DFT results

N on O's site near the interface of amorphous Al2O3 on amorphous In3GaZn2O8, 2.4 Å into the amorphous In3GaZn2O8 from interface 1, at a site bonded to 2 Ga + 1 Zn / hybrid DFT (HSE06) (remark: one site in one model; this method missed its lab check) / isotropic N-14 hyperfine coupling of the atom with the most spin (charge state +2): 37.7 MHz
HfZrO4 [Pc], F on O's site next to La on Zr's site, polar orthorhombic phase, Hf and Zr in alternate (001) planes, charge +1, spin 1/2, on the O site with 2 Hf and 1 Zr at a mean 2.11 Å, about C1 symmetry, nucleus: Zr with 7 O at 2.02 to 2.29 Å, 2.12 Å from the atom with the most spin / DD-PBE0 on HSE06 geometries (remark: a lower, rearranged state exists) / quadrupole coupling eQVzz/h of ⁹¹Zr: 41.4 MHz / net spin on the atom (in its Voronoi cell): -0.013 electrons
a free-standing (-111) film of 6 cation layers cut from monoclinic (P21/c) Hf0.5Zr0.5O2, Hf and Zr in alternate planes, bare, doped with 1 Ta for Hf and 1 N for O per 44 Å² cell, dopants in the middle layers / one-shot HSE06 on r²SCAN+rVV10 orbitals and geometries (remark: not checked against measurements) / solution energy (taking up monoclinic TaON and giving off monoclinic HfO2): 0.498 eV per Ta
amorphous SiO$_{2}$ with 4.1 OH groups/nm², C atom (in C12H28HfO4; bonded to H, O and 2 C; C-O 1.41 Å, C-C 1.52 Å; one of 3 alike) of reacted Hf(OiPr)4 (split into C9H21HfO3 (on O) and C3H7O (on Si)), coverage 0.34 per nm² / PBEsol ΔSCF on r²SCAN+rVV10 geometries (remark: its lab check passed, but had no case like this; one small patch, and a learned potential made the glass; the surface is metastable, as it has a lower form; other products may be lower) / core-level C 1s binding energy (from the vacuum level of the adsorbate-free surface, calibrated to one measured line): 291.71 eV
β-Si3N4(0001) with 6.0 F and 6.0 NH per nm², etch step (*N)2(*NH)SiF + H2O(g) → (*N)(*NH)SiF(OH) + *NH (H2O breaking the Si-N back bond (to *N)), 1.50 nm² cell / RPBE//r²SCAN+rVV10 (remark: not checked against measurements) / adsorption energy before reaction (negative if bound): -0.06 eV / reaction energy (from the separated reactants to the product): 1.53 eV / reaction energy (from the separated reactants to the product, at the best site found): 0.52 eV
beta-Ga2O3 [C2/m], P on O's site, on the O site with 4 Ga neighbours at a mean 2.01 Å, net spin 0 μB at charge +5 and 1 μB at charge +4 / DFT (r2SCAN) (remark: it has rearranged away from the named sites; the same atoms are lower as another defect; one charge is never the lowest (negative U); an unsure charge correction; such values missed their lab check) / relaxation energy (charge +5, from the geometry of charge +4): 2.09 eV / Huang Rhys factor (charge +5, from the geometry of charge +4): 38 / effective phonon energy (charge +5, along the +5/+4 configuration coordinate): 52 meV / effective phonon energy (charge +4, along the +5/+4 configuration coordinate): 33 meV
amorphous 2:3:1 indium-gallium-zinc oxide, O atom (of a hydroxyl; neighbours Ga at 1.91 Å (which has 4 O), In at 2.25 Å (5 O), Zn at 2.45 Å (5 O); H at 0.982 Å; 0.98 Å from the defect) at interstitial H (charge +1; as a hydroxyl; nearest metals Ga at 2.5 Å, In at 2.7 Å, In at 2.9 Å, Zn at 3.1 Å and Ga at 3.1 Å) / HSE06 ΔSCF on r²SCAN geometries (remark: a learned potential made the glass; without the cell's charged background, about 0.2 eV higher per unit of positive charge) / core-level O 1s binding-energy shift (relative to its element's mean in the defect-free film): 0.97 eV
vanadium [Im-3m, cubic], interstitial F atom, most stable site, F next to 6 V, F taken from HF with release of H2 / RPBE on rescaled r²SCAN geometries (remark: not checked against measurements; run without spin, though r2SCAN would give the crystal moments) / solution energy (without zero-point energy): 1.10 eV / solution energy (with zero-point energy from r2SCAN): 1.06 eV
silicon carbide [P6$_{3}$mc, hexagonal], 6H polytype, in tension along [0001], other stresses relaxed / RPBE / true tensile stress (at 15% tensile strain): 43.1 GPa / true tensile stress (at 16.2% tensile strain): 42.5 GPa / true tensile stress (at 17.5% tensile strain): 40.8 GPa
single Rh impurity atom in glassy SiOₓ with x = 1.5, charge +1, Fermi level at mid-gap, mean over cells' lowest sites / r²SCAN+rVV10 on r²SCAN geometries (remark: not checked against measurements; the glass is a bond-switching model; the glass settled further in some cells) / solution energy (against bulk Rh): 1.79 eV / solution energy (against a free Rh atom): -4.00 eV
second transition state of Si-O bond rupture in the wet etching of SiO$_{2}$ by aqueous HF$_{2}$⁻ (cluster model SiF$_{3}$-OSi(OH)$_{3}$), 4 further explicit waters, etchant at 1 mol/L, associative path; at this point: Si-F forms and H transfer / ωB97M-V/SMD//B3LYP-D4 / Si-O Wiberg bond order (bond to the leaving group): 0.64 / intrinsic atomic orbital charge on the central Si: 2.02 e / intrinsic atomic orbital charge on the leaving O: -1.04 e / Si-F Wiberg bond order (forming bond): 0.10
amorphous gallium zinc oxide (Ga:Zn = 1:2 in atomic ratio) with interstitial hydrogen / DFT (r2SCAN) (remark: a learned potential made the glass; not checked against measurements; in r2SCAN it would probably ionise first at some sites) / standard deviation over sites of the lowest single-hop barrier (charge -1, H moves among the metals): 0.30 eV
Ga-Zn-O in the amorphous phase (Ga:Zn at. ratio 1:1), Zn atom (bonded to 4 O; 3.61 Å from the defect) at interstitial H (charge +1; as a hydroxyl; nearest metals Zn at 2.4 Å, Zn at 2.5 Å, Zn at 2.5 Å, Ga at 3.0 Å and Zn at 3.0 Å) / DFT (r2SCAN) (remark: such values missed their lab check; a learned potential made the glass) / quadrupole coupling C_Q of ⁶⁷Zn: 23.2 MHz / field-gradient asymmetry η: 0.87
hafnium orthosilicate [I4$_{1}$/amd, tetragonal], substitutional Bi impurity at the Hf site, charge 0, spin 1/2, about D2d symmetry, nucleus: Hf with 8 O at 2.10 to 2.29 Å, 3.65 Å from the atom with the most spin, mean of 4 alike / hybrid DFT (HSE06) / net spin on the atom (in its Voronoi cell): -0.003 electrons / net d spin on the atom (in its PAW sphere): -0.003 electrons
layered hexagonal (held flat) GaN with Li on 16.7% of the cation sites and Ta on 16.7% of the cation sites, stress-free, one quasi-random Ga32Li8Ta8N48 cell / DFT (r2SCAN) (remark: not checked against measurements) / energy relative to the wurtzite phase: 173.6 meV per formula unit
surface decomposition of SiBr$_{2}$* to SiBr* + Br* on the Si termination of Mo$_{5}$Si$_{3}$(110) / harmonic transition-state theory on rev-vdW-DF2 (remark: this method missed its lab check on barriers) / log10 of the forward rate constant in s⁻¹ (200 °C): 6.6 / log10 of the forward rate constant in s⁻¹ (300 °C): 7.7 / log10 of the forward rate constant in s⁻¹ (400 °C): 8.4 / log10 of the backward rate constant in s⁻¹ (300 °C, per site at unit coverages): 3.6 / log10 of the reaction probability per collision from the gas (300 °C): 0.0
isolated Ag adatom on Ta(110) under 3% biaxial tensile strain / r²SCAN+rVV10 (remark: this method missed its lab check on metal adatoms; the program warned about an electronic state) / adsorption energy from the free atom (negative if bound): -3.432 eV
the gas-phase protolysis SiBrI3 + HI → SiI4 + HBr / ωB97X-D3(BJ) / Si-I distance (new bond in the first product): 2.40 Å / Si-I Mayer bond order (new bond in the first product): 1.23 / Hirshfeld charge on the Si in the first product: 0.15 e / H-Br distance (new bond in the second product): 1.42 Å / H-Br Mayer bond order (new bond in the second product): 0.99
the reaction CH3CO* → CH3C* + O* on Ir(100) / harmonic transition-state theory on RPBE//rev-vdW-DF2 / log10 of the forward rate constant in s⁻¹ (200 °C): 7.5 / log10 of the forward rate constant in s⁻¹ (300 °C): 8.5 / log10 of the forward rate constant in s⁻¹ (400 °C): 9.2 / log10 of the backward rate constant in s⁻¹ (300 °C, per site at unit coverages): 6.1
bare bixbyite-type In$_{2}$O$_{3}$(111), ligand transfer O* + SOBr2 → O-SOBr* + Br*, which hands Br to a top In atom (originally bonded to 5 O), 1.78 nm² cell / HSE06-D3(BJ)//r²SCAN+rVV10 (remark: not checked against measurements) / adsorption energy before reaction (negative if bound): -1.15 eV / reaction energy (from the separated reactants to the product): -1.94 eV
amorphous 1:4:1 indium-gallium-zinc oxide, O atom (neighbours Ga at 1.84 Å (which has 4 O), Zn at 1.98 Å (4 O), Zn at 2.09 Å (4 O), Zn at 2.16 Å (4 O)), defect-free, quenched sample 8, 1 eV broadening, energy scale calibrated to ZnO's measured peak / LAK with a full core hole on r²SCAN geometries (remark: not checked against measurements; a learned potential made the glass) / peak cross-section of the O K-edge absorption (1st of 3 peaks): 1.11 Mb / peak cross-section of the O K-edge absorption (2nd of 3 peaks): 0.90 Mb / peak cross-section of the O K-edge absorption (3rd of 3 peaks): 0.33 Mb
surface reaction H$_{2}$O* + Cl* ⟶ HCl* + OH* on the Rh(100) slab / harmonic transition-state theory on RPBE//rev-vdW-DF2 (remark: only an estimate, as no saddle converged; a reactant or product has no intact minimum) / log10 of the forward rate constant in s⁻¹ (200 °C, per site at unit coverages): -3.0 / log10 of the forward rate constant in s⁻¹ (300 °C, per site at unit coverages): -0.2 / log10 of the forward rate constant in s⁻¹ (400 °C, per site at unit coverages): 1.8
zirconium orthosilicate [I4$_{1}$/amd, tetragonal], pair made of a substitutional F impurity at the O site and an O vacancy defect, charge -2, spin 1/2, about Cs symmetry, nucleus: Si with 2 O at 1.73 Å and 1 Zr at 2.52 Å, 2.52 Å from the atom with the most spin / PBEsol on HSE06 geometries (remark: the isotropic part lacks core polarization) / isotropic ²⁹Si hyperfine coupling a: 56.8 MHz / axial ²⁹Si hyperfine coupling b (A∥ = a + 2b): -14.0 MHz
carbon interstitial near the heterointerface of an amorphous Al$_{2}$O$_{3}$ film on amorphous InGa$_{3}$Zn$_{2}$O$_{8}$, 0.8 Å into the amorphous InGa3Zn2O8 from interface 2, bonded to 1 Ga + 2 O at charge +2, bonded to 1 Ga + 1 In + 1 O at charge 0, Fermi level at the VBM of amorphous InGa3Zn2O8, against graphite / hybrid DFT (HSE06) (remark: one site in one model; includes a wider rearrangement of the stack; not checked against measurements) / formation energy (charge +2): -3.75 eV